compound & space group & case & method & remark & result \\
\hline
monoclinic Hf$_{2}$Ti$_{3}$Ge$_{4}$(010) surface & P2$_{1}$/c & d$_{slab}$ = 10.3 Å & EV93 & - & density of states within about 0.2 eV of the Fermi energy 0.743 states/eV per atom \\
Fe2O3 & R-3c & (0001) surface, 6.6 Å film & DFT (r2SCAN) & - & density of states within about 0.2 eV of the Fermi energy 0.556 states/eV per atom; spin polarisation of the electronic states near the Fermi level -46.74 %; maximum local spin moment 3.730 μ_B \\
LaAu2Ag2 & I4/mmm & (100) surface, 10.0 Å film & optB88-vdW & - & density of states within about 0.2 eV of the Fermi energy 0.502 states/eV per atom \\
tetragonal VMo$_{4}$GeSi$_{2}$(101) surface & I4/mcm & d$_{slab}$ = 4.3 Å & DFT-PBEsol & - & density of states within about 0.2 eV of the Fermi energy 0.614 states/eV per atom \\
tetragonal YTiGe(100) surface & I4/mmm & d$_{slab}$ = 6.0 Å & r²SCAN+rVV10 & - & density of states within about 0.2 eV of the Fermi energy 0.579 states/eV per atom; spin polarisation of the electronic states near the Fermi level 0.21 %; maximum local spin moment 1.589 μ_B \\
tetragonal CaRuCoAs$_{2}$(100) surface & I-4m2 & d$_{slab}$ = 4.0 Å & DFT (r2SCAN) & - & density of states within about 0.2 eV of the Fermi energy 0.630 states/eV per atom; spin polarisation of the electronic states near the Fermi level 16.86 %; maximum local spin moment 1.207 μ_B \\
Hf2AgCu & P4mm & (110) surface, 9.4 Å film & r²SCAN+SOC & - & density of states within about 0.2 eV of the Fermi energy 0.601 states/eV per atom \\
tetragonal CoSn$_{2}$(101) surface & I4/mcm & d$_{slab}$ = 6.1 Å & DFT-PBEsol & - & density of states within about 0.2 eV of the Fermi energy 0.754 states/eV per atom \\
tetragonal In$_{3}$Sn & I4/mmm & - & optPBE-vdW & - & density of states within about 0.2 eV of the Fermi energy 0.469 states/eV per atom; average electron speed at the Fermi level 12.62 10⁵ m/s \\
LaPtRhGe$_{2}$ & - & (100)-oriented film, thickness ≈ 8 Å, indices referred to the ordered cell, Ni substituted for the outermost Pt & hybrid DFT (HSE06) & - & density of states within about 0.2 eV of the Fermi energy 0.490 states/eV per atom \\
HfTiInN & P-3m1 & (11-20) surface, 7.9 Å film & optB88-vdW & doubtful & density of states within about 0.2 eV of the Fermi energy 0.613 states/eV per atom \\
monoclinic Co$_{2}$Cu$_{5}$(100) surface & C2/m & d$_{slab}$ = 4.1 Å & DFT (r2SCAN) & - & density of states within about 0.2 eV of the Fermi energy 0.530 states/eV per atom; spin polarisation of the electronic states near the Fermi level -35.21 %; maximum local spin moment 2.015 μ_B \\
rhombohedral Ba$_{2}$RhNi$_{2}$ & R-3m & - & optB86b-vdW & - & density of states within about 0.2 eV of the Fermi energy 0.802 states/eV per atom \\
monoclinic Hf$_{2}$CoNi$_{6}$(001) surface & C2/m & d$_{slab}$ = 17.8 Å & r²SCAN+rVV10 & - & density of states within about 0.2 eV of the Fermi energy 0.900 states/eV per atom; spin polarisation of the electronic states near the Fermi level -33.08 %; maximum local spin moment 1.513 μ_B \\
tetragonal Pd$_{5}$SnSe$_{2}$ & I4/mmm & 2D form, 1-layer-thick film & HSE06+D3(BJ) & doubtful & density of states within about 0.2 eV of the Fermi energy 0.353 states/eV per atom \\
ZrIn$_{2}$ & - & (001)-oriented film, thickness of about 14 Å, with substitution of the outermost In by Zn & HISS & - & density of states within about 0.2 eV of the Fermi energy 0.381 states/eV per atom \\